SrSbO3 (space group C2/m) was studied in r²SCAN (remark: doubtful), where its hole mass (harmonic mean over directions) equals 0.822 m_e.

Within PET-OMat-S (machine-learned potential), CuAuPtSc (space group Pmmm) is found to have a formation energy of -0.61 eV/atom.